PBE predicts that cubic ruthenium monosilicide in P2$_{1}$3 (constrained to the CoSi lattice) (remark: without LO-TO splitting) has a highest optical phonon frequency at Γ of 559 1/cm.
SevenNet-l3i5+D3(BJ) (machine-learned potential) gives rhombohedral scandium aluminate in R3c (remark: without LO-TO splitting) a highest optical phonon frequency at Γ of 703 1/cm.
SevenNet-0 (machine-learned potential) gives orthorhombic Mo$_{2}$VHfN$_{4}$ in Pmm2 (remark: without LO-TO splitting) a highest optical phonon frequency at Γ of 555 1/cm.
PET-OMat-S (machine-learned potential) predicts that tetragonal Al$_{3}$Co in P4/mmm (remark: without LO-TO splitting) has a highest optical phonon frequency at Γ of 297 1/cm.